rVV10 gives MnFe7 (Fm-3m) a density of states N(E) averaged over approximately E$_F$ ± 0.2 eV of 1.607 states/eV per atom, a spin polarization near E$_F$ of -25.57 % and a maximum atom-resolved spin moment of 2.668 μB.